[DFT (LDA)] Pbca-HfO2 (antipolar orthorhombic polymorph), clamped to the polar phase's (011) plane at +2% biaxial strain, in its own lowest orientation (remark: not checked against measurements): energy relative to the polar Pca21 film = -9.6 meV per formula unit